DFT results

When the (110) surface of HgBeS2 (I-42d, No. 122) is calculated with RPBE, the RPBE adsorption energy of H is 0.80 eV. We ran the study of doping limits (r2SCAN+rVV10, against HSE06's band edges) on MgHgCd2S4 (I-42m, No. 121) and found that its n-type Fermi-level pinning position below the conduction band edge is -0.16 eV and its p-type doping limit above the VBM is 0.31 eV. We ran r2SCAN+rVV10 on the (130) surface of Y6GaS4 (Cmcm, No. 63) and found that its electron work function is 2.91 eV. When LiTaO2 (P6_3/mmc, No. 194) is calculated with DFT-r2SCAN, the Wulff shape elongation is 1, the flatness of the minimum-surface-energy crystal shape is 1.53, the dominant facet family's share of the equilibrium crystal shape (ECS) area is 41 %, the Wulff-averaged surface energy is 1.62 J/m², the E_form (5 nm NP) is -2.453 eV atom⁻¹ and the particle sphericity from the Wulff construction is 0.86. When Cu4SiP8 (I41/a) is calculated with derived from HSE06, and from the study of doping limits (r2SCAN+rVV10, against HSE06's band edges), the energy difference between the n-type and p-type doping limits is 1.28 eV. We ran r2SCAN+rVV10 on MgCr2F12 (P-1) (remark: the magnetic order is undecided) and found that its maximum local moment m_max is 0.82 μB, its saturation magnetisation μ_0M_s is 0.13 T and its energy advantage of parallel spin alignment over the best alternative arrangement is 0.0 meV per magnetic atom. We ran r2SCAN+rVV10 on Sc4SbTe3 (I4/mmm, No. 139) and found that its formation energy from the elements is -1.26 eV atom⁻¹. When BaGe (Pnma, No. 62) is calculated with r2SCAN+rVV10, the compression modulus is 38 GPa.